Simulation summary

At the r²SCAN level, Co3FeCe4Si4 (No. 111) shows a maximum local moment m_max of 1.13 μ_B, a saturation magnetisation μ_0M_s of 0.14 T and an absolute DOS spin polarization at E_F of 43 %.